r²SCAN predicts that CaBi2S4 [#97] has an orientationally averaged effective hole mass (harmonic average) of 0.754 mₑ.

r2SCAN+rVV10 predicts that Cs3SO4Cl [#215] (remark: doubtful) has an orientationally averaged effective hole mass (harmonic average) of 5.018 mₑ.

GAM gives C7H10Se5 [P1] an orientationally averaged effective hole mass (harmonic average) of 2.099 mₑ.

rMGGAC predicts that RbBrCl2 [#166] (+2% (0001) biaxial strain) (remark: doubtful) has an orientationally averaged effective hole mass (harmonic average) of 2.765 mₑ.

N12-SX gives CsRbCdFeH6 [#156] (remark: doubtful) an orientationally averaged effective hole mass (harmonic average) of 9.320 mₑ.

rVV10 predicts that C8H6N2O2S4 [P-1] (at 6 GPa) has an orientationally averaged effective hole mass (harmonic average) of 0.327 mₑ.

rVV10 predicts that C5H4N2O3Te2 [P-1] (remark: doubtful: the cell isn't fully relaxed) has an orientationally averaged effective hole mass (harmonic average) of 1.732 mₑ, a Voigt–Reuss–Hill shear modulus of 6.40 GPa, a Hill-averaged Young's modulus of 17.01 GPa and a polycrystalline Poisson's ratio ν (Hill average) of 0.329.

r2SCAN+D3(BJ) gives C6H2Cl2O4 [#14] an orientationally averaged effective hole mass (harmonic average) of 2.900 mₑ.

GGA-PBEsol predicts that indium monosulfide [#58] (+1% [001] uniaxial strain) (remark: doubtful: it relaxed to a cell whose proportions differ from the given one's by over 8%) has an orientationally averaged effective hole mass (harmonic average) of 0.307 mₑ, an E(ε) − E(0) of 0.395 meV atom⁻¹ and an applied uniaxial stress (σ > 0 for tension) of 0.620 GPa.

SCAN+rVV10 gives LiTiIrSi [#216] an orientationally averaged effective hole mass (harmonic average) of 0.779 mₑ.

TASK predicts that Sn3Pb5O8 [#107] has an orientationally averaged effective hole mass (harmonic average) of 1.358 mₑ.

TASK gives NaNCO [R3m] (-2.4% biaxial strain in the (0001) plane) an orientationally averaged effective hole mass (harmonic average) of 2.299 mₑ.

rVV10 predicts that carbon dioxide [#60] (-2.25% (100) biaxial strain) has an orientationally averaged effective hole mass (harmonic average) of 2.779 mₑ, an E(ε) − E(0) of 0.951 meV atom⁻¹ and a mean in-plane stress σ∥ (positive = tensile) of -0.505 GPa.

rVV10 gives C5H13Cl3N2Zn [#4] (remark: doubtful) an orientationally averaged effective hole mass (harmonic average) of 3.295 mₑ.

GGA-PBEsol gives Ga5Al3P8 [#160] an orientationally averaged effective hole mass (harmonic average) of 0.297 mₑ.

TASK gives C4S6 [#14] an orientationally averaged effective hole mass (harmonic average) of 2.644 mₑ.

AM05 gives rock-salt calcium sulfide [#225] an orientationally averaged effective hole mass (harmonic average) of 0.481 mₑ.

r2SCAN+D3(BJ) predicts that C8H12N4 [P-1] (remark: doubtful) has an orientationally averaged effective hole mass (harmonic average) of 7.833 mₑ.

GGA-PBEsol predicts that CsSrH3 [Pm-3m] has an orientationally averaged effective hole mass (harmonic average) of 0.778 mₑ, a Voigt–Reuss–Hill shear modulus of 15.42 GPa, a Hill-averaged Young's modulus of 37.14 GPa, an elastic modulus C11 of 48.19 GPa and an elastic modulus C12 of 7.31 GPa.

HSE predicts that NaC9H7O7 [#2] (uniaxial strain ∥ [001]: -1.5%, transverse dimensions constant) (remark: doubtful) has an orientationally averaged effective hole mass (harmonic average) of 2.382 mₑ.

r²SCAN gives ScAgSe2 [#164] (+2.25% (10-10) biaxial strain) an orientationally averaged effective hole mass (harmonic average) of 0.296 mₑ, an E(ε) − E(0) of 6.941 meV atom⁻¹ and a mean in-plane stress σ∥ (positive = tensile) of 2.116 GPa.

rVV10 gives CH6BF4N3 [#160] (pressure: 3 GPa) an orientationally averaged effective hole mass (harmonic average) of 2.854 mₑ.

r²SCAN gives lapieite (CuNiSbS3) (-0.5% (001) biaxial strain) an orientationally averaged effective hole mass (harmonic average) of 0.857 mₑ, an E(ε) − E(0) of 0.331 meV atom⁻¹ and a mean in-plane stress σ∥ (positive = tensile) of -0.489 GPa.

DFT-LDA gives Li2HAsS4 [#1] an orientationally averaged effective hole mass (harmonic average) of 1.468 mₑ.